PBEsol gives Sr3Ru2SnO9 [Cmmm, no. 65] (-1.5% (001) biaxial strain) a magnetization M of 0.00 Bohr magnetons per atom.
PBEsol predicts that GaAlNAs [P3m1, no. 156] (-0.8% (0001) biaxial strain) has a unit cell dimension a of 3.492 angstrom, a lattice parameter c of 6.013 angstrom, a ρ of 4.854 g/cm^3, an average nearest-neighbor distance of 2.079 angstrom, a shortest Ga nearest-neighbour distance of 1.970 angstrom and a distance from Ga to its farthest first-shell neighbor of 1.970 angstrom.
PET-OMAD-S (machine-learned potential) predicts that ordered Ba0.5Sr0.5TiO3 [P4/mmm, no. 123] (ε = +2.4% along [100], all other strain components zero) has a total energy per atom referenced to zero strain of 6.792 meV/atom and a tension-positive uniaxial stress of 7.277 GPa.
MACE-MPA-0 (machine-learned potential) predicts that FeCo2Pt2 [I4/mmm, no. 139] (remark: without LO-TO splitting) has a top zone-centre optical mode of 213 cm^-1.
PBE+D3(BJ) predicts that HfSeTe [P2/m, no. 10] (+1.2% [100] uniaxial strain) has a unit cell dimension a of 6.513 angstrom, a b-axis length of 3.786 angstrom, a lattice parameter c of 6.546 angstrom, a ρ of 7.928 g/cm^3, an average nearest-neighbor distance of 2.736 angstrom and a shortest Te nearest-neighbour distance of 2.867 angstrom.
RPBE predicts that a sheet of GaOCl has an E_vac − E_VBM of 8.04 eV.
vdW-DF-cx predicts that AgAsBr4 [C2/m, no. 12] has a formation energy from the elements of -0.69 eV per atom.
PBEsol predicts that LaAgO2 [R-3m] (+2% uniaxial strain along [0001], other dimensions held) has a calculated band-gap energy of 2.87 eV.
PBEsol+U predicts that MgTiO3 [Imma, no. 74] has a hole effective mass (harmonic mean over directions) of 1.007 mₑ.
GFN1-xTB (tight binding) predicts that WMoS3Se [P3m1] has a CBM effective mass of 1.05 mₑ.
HSE06@PBE gives AlB7N8 [Cmm2, no. 35] (ε = -3% along [001], all other strain components zero) a calculated smallest valence-to-conduction band gap at the same k-point of 5.507 eV.
LDA predicts that AgSbSe2 [P4/mmm] (+1.5% uniaxial strain along [110], other dimensions held) has a DOS within ~0.2 eV of E_F of 0.277 states/eV per atom, an average v_F of 4.356 10⁵ m/s, a total energy per atom referenced to zero strain of 2.241 meV/atom and a tension-positive uniaxial stress of 2.009 GPa.